Simulation summary

| Crystal | Space group | System | Functional | Result | experimental value |
|---|---|---|---|---|---|
| CdMnTe2 | Pmmm, #47 | +1.2% shear deformation between [010] and [100] | DFT-PBEsol | max. atomic spin moment ms 3.993 μB; E_strained − E_unstrained 0.458 meV per atom; shear stress σs 0.505 GPa | - |
| manganese(II) sulfide | Cmc21, #36 | - | hybrid DFT (HSE06) | max. atomic spin moment ms 4.107 μB | MnS (α, Fm-3m): ordered moment 5 μB (for Mn, 4.2 K) |
| Bi2Eu5Si2 | Cmce, #64 | - | PBE+U | max. atomic spin moment ms 6.780 μB | - |
| Cl2NiO2Sn | - | 2D form, uniaxial Δa/a0 = +1.5% at fixed transverse dimensions, with a the shortest lattice vector | DFT-PBE | max. atomic spin moment ms 1.551 μB; E_strained − E_unstrained 1.770 meV per atom; 2D uniaxial stress σ (positive in tension) 1.571 N/m | - |
| HfS8Ti2V | Pmmm, #47 | (100) plane strained biaxially by +2% | hybrid DFT (HSE06) | max. atomic spin moment ms 1.523 μB | - |
| K2ZnMn2O6 | C2221 | - | DFT (r2SCAN) | max. atomic spin moment ms 2.850 μB | - |
| spinel cadmium chromium selenide | Fd-3m, #227 | - | SCAN | max. atomic spin moment ms 3.064 μB | - |
| Cs2I6MnNi | P-3m1, #164 | uniaxial ε_[1-100] = -3.6%, ε⊥ = 0 | DFT-PBE | max. atomic spin moment ms 4.292 μB; E_strained − E_unstrained 3.387 meV per atom; axial stress under uniaxial loading (tensile positive) -0.767 GPa | - |
| O9Rh4V2 | Pbam, #55 | - | DFT (r2SCAN) | max. atomic spin moment ms 2.020 μB | - |
| O4SeV | P21/c, #14 | ferromagnetically ordered | DFT-PBEsol | max. atomic spin moment ms 0.646 μB | - |
| KMgFeF6 | Imma | - | DFT (r2SCAN) | max. atomic spin moment ms 4.280 μB | - |
| GdPt2GeSi | P4/nmm | - | PBE+U | max. atomic spin moment ms 6.920 μB | - |